1. diamond cubic Si in Fd-3m, Te on Si's site next to interstitial F, charge 0, spin 1/2, about C3v symmetry, nucleus: Te with 4 Si at 2.61 to 2.90 Å, part of the defect, 2.61 Å from the atom with the most spin: DFT-HSE06 (remark: the cell is far too small for this state; sensitive to the k-mesh) net spin on the atom (in its Voronoi cell) 0.032 electrons, net s spin on the atom (in its PAW sphere) 0.022 electrons, net p spin on the atom (in its PAW sphere) 0.001 electrons, net d spin on the atom (in its PAW sphere) 0.003 electrons